First-principles data

Within mBJ, Cs2AlGaC4O12 (space group P-1) (+2% uniaxial strain along [100]) is found to have a median energy of optical excitations of 15.41 eV. Within AM05, PbFeCaSrO6 (space group F-43m, no. 216) is found to have a magnetization M of 0.35 Bohr magnetons per atom. Within r2SCAN+D3(BJ), beta-KrF2 (space group P42/mnm, no. 136) (at 2 GPa) is found to have a conduction-band effective mass of 0.92 m0. TiMg2O4 (space group P-3m1, no. 164) was studied in SCAN (remark: doubtful), where its conduction-band effective mass equals 3.91 m0. Within GW (G₀W₀@r2SCAN), Nb2Mg4O9 (space group P63/m, no. 176) is found to have a theoretical lowest direct bandgap of 6.278 eV. Ni3Pt (space group P63/mmc) (on the lattice of Ni3Fe) was studied in DFT-LDA, where its average DOS within approximately ±0.2 eV of the Fermi level equals 1.769 states/eV per atom, its spin polarization near the Fermi level equals -49.53 %, its maximum atom-resolved spin moment equals 0.552 Bohr magnetons and its orbital part of the moment on the most strongly magnetic element equals 0.007 Bohr magnetons. Within DFT (PBEsol), Gd3Si7 (space group Cmmm) is found to have a magnetization M of 2.08 Bohr magnetons per atom. Within TM, Al3U (space group Pm-3m, no. 221) (+2.25% uniaxial strain along [001], other dimensions held) (remark: not the ground state) is found to have an average DOS within approximately ±0.2 eV of the Fermi level of 0.964 states/eV per atom, a spin polarization near the Fermi level of 53.49 %, a maximum atom-resolved spin moment of 2.101 Bohr magnetons, an energy difference ΔE with respect to the unstrained lattice of 4.278 meV per atom and a stress along the uniaxial loading direction (positive for tension) of 3.378 GPa. Within r2SCANh, BaNa2GeSSe3 (space group P1) is found to have a theoretical band gap of 2.82 eV. corundum-type In2O3 was studied in DFT (PBEsol) (remark: doubtful), where its direction-averaged hole mass mh (harmonic mean) equals 1.623 m0. Cu7Zn (space group Fm-3m, no. 225) was studied in DFT (PBEsol), where its E_f equals -0.03 eV per atom. Within DD-r2SCANH, Y4CaSrO8 (space group Amm2, no. 38) (-1.2% biaxial strain in the (001) plane) is found to have a theoretical band gap of 5.66 eV. La2NSF (space group C2/m) was studied in HSE06 hybrid DFT, where its theoretical band gap equals 3.05 eV. PbGe3O8 (space group C2/m, no. 12) (-1.6% uniaxial strain along [010]) was studied in r2SCAN meta-GGA, where its direction-averaged hole mass mh (harmonic mean) equals 1.451 m0, its energy difference ΔE with respect to the unstrained lattice equals 3.158 meV per atom and its stress along the uniaxial loading direction (positive for tension) equals -5.963 GPa. Within DFT (PBEsol), Cr2V2C3 (space group C2/m, no. 12) (+1.5% biaxial strain in the (001) plane) is found to have an average DOS within approximately ±0.2 eV of the Fermi level of 0.671 states/eV per atom, an energy difference ΔE with respect to the unstrained lattice of 6.266 meV per atom and a ⟨σ∥⟩ (tension positive) of 7.276 GPa. W5Ta (space group C2/m, no. 12) was studied in r2SCAN meta-GGA, where its average DOS within approximately ±0.2 eV of the Fermi level equals 0.346 states/eV per atom, its G_VRH equals 143.6 GPa, its Young's modulus (Voigt–Reuss–Hill average) equals 371.6 GPa, its ν_VRH equals 0.294, its longitudinal wave speed cL in a polycrystal equals 5.114 km/s and its transverse wave speed cT in a polycrystalline solid equals 2.763 km/s. Al3NiPd2Zr3 (space group P-62m, no. 189) (-1% uniaxial strain along [11-20]) was studied in DFT (PBEsol), where its atomic volume equals 16.7 A^3/atom. Pt4FeNi3 (space group P4/mmm, no. 123) was studied in LAK, where its theoretical band gap equals 0.00 eV. V2WS2Se4 (space group Cm, no. 8) was studied in r2SCAN+D3(BJ), where its average distance from the V site to its 6 nearest neighbors equals 2.432 Å. Within HSE06 hybrid DFT, BeZnTe2 (space group Pm) (Pm order with 50% unlike pairs) is found to have a theoretical band gap of 2.61 eV. Within vdW-DF-cx, Re3S3Se2Te (space group Cm, no. 8) is found to have an average DOS within approximately ±0.2 eV of the Fermi level of 0.366 states/eV per atom. Zn3PbSSe3 (space group Pmm2, no. 25) (+0.5% uniaxial strain along [010]) was studied in r2SCAN meta-GGA, where its conduction-band effective mass equals 0.28 m0. Within r2SCAN+rVV10, Hf2VSeS5 (space group Cm, no. 8) (at 1 GPa) is found to have a magnetization M of 0.11 Bohr magnetons per atom. Ti3Mo4 (space group I4/mmm) was studied in PET-MAD-S 1.6 (machine-learned potential), where its wavenumber of the lowest-lying optical phonon at the Brillouin zone centre (negative if imaginary) equals 68.16 cm^-1. Within DFT (PBEsol), Hg2Pb2SSe3 (space group P3m1) is found to have an atomic volume of 32.3 A^3/atom. Within PET-OMAD-S (machine-learned potential), PdLa2As2 (space group P63/mmc, no. 194) (at 1.5 GPa) is found to have an atomic volume of 24.0 A^3/atom. Au4V (space group I4/m, no. 87) (spins 120° spiral) was studied in DFT (PBEsol), where its magnetization M equals 0.00 Bohr magnetons per atom. Experimentally, Au4V (Ni4Mo type, I4/m) has a saturation moment per atom of 0.184 μB. InRb2H5 (space group P4/mmm, no. 123) was studied in r2SCAN meta-GGA, where its atomic volume equals 19.5 A^3/atom. monoclinic Ga2S3 (+2.25% shear strain between [001] and [010]) was studied in PET-MAD-S 1.6+D3(BJ) (machine-learned potential), where its energy difference ΔE with respect to the unstrained lattice equals 0.919 meV per atom and its shearing stress (τ) equals 0.610 GPa. NiCa2AsO6 (space group I4/m, no. 87) was studied in PBE+U, where its E_f equals -2.23 eV per atom. Within r2SCAN meta-GGA, NiCu4 (space group P42/m) (at 8 GPa) is found to have an atomic volume of 10.8 A^3/atom. Within r2SCAN+D3(BJ), PtNO2F6 (space group Cmmm, no. 65) (at 2 GPa) is found to have a magnetization M of 0.10 Bohr magnetons per atom.